Calculations on Si7C (#215) (+3% uniaxial deformation along [001]) with Tersoff (force field) yield a strain-induced change in total energy of 5.799 meV per atom and a σ_uniaxial (tensile > 0) of 3.716 GPa.

With DFT (PBE), we obtain for ordered In0.5Ga1.5O3 (#146) (+1.2% uniaxial deformation along [0001]) a strain-induced change in total energy of 1.098 meV per atom and a σ_uniaxial (tensile > 0) of 2.713 GPa.

Calculations on HInO2 (#31) (-1.5% uniaxial deformation along [001]) with DFT (PBEsol) yield a strain-induced change in total energy of 1.320 meV per atom and a σ_uniaxial (tensile > 0) of -2.637 GPa.

Calculations on a sheet of MoS2 (+1.6% uniaxial strain in its plane, at right angles to a shortest lattice vector, other dimensions held) with PET-OMAD-S (machine-learned potential) yield a strain-induced change in total energy of 2.523 meV per atom and a σ_2D (uniaxial, tensile positive) of 1.885 N/m.